DFT (PBEsol) gives tungsten cobalt nickel silicide (W8CoNiSi2) in P422, no. 89 ((001) biaxial strain, ε∥ = -4.5%, ε⊥ = 0) a mean nearest-neighbour distance of 2.422 Å, a shortest Co–neighbor distance in the first coordination shell of 2.417 Å and a d_max from Co to its first coordination shell of 2.425 Å.
DFT (PBE) predicts that Fe7Ni in P4/mmm (+1.5% shear strain between [110] and [001]) has a mean nearest-neighbour distance of 2.445 Å, a shortest Fe–neighbor distance in the first coordination shell of 2.442 Å and a d_max from Fe to its first coordination shell of 2.492 Å.
DFT (PBE) predicts that cesium platinum gold oxide (Cs2PtAuO6) in Fm-3m, no. 225 (at the lattice parameters of Cs2PtAuF6) has a mean nearest-neighbour distance of 2.275 Å and a mean first-shell distance at the O site of 1.932 Å.
DFT (PBEsol) gives ordered Ge0.2Si0.8 in R3m, no. 160 (uniaxial [11-20] strain of +3%, laterally clamped) a mean nearest-neighbour distance of 2.370 Å, a shortest Si–neighbor distance in the first coordination shell of 2.358 Å and a d_max from Si to its first coordination shell of 2.416 Å.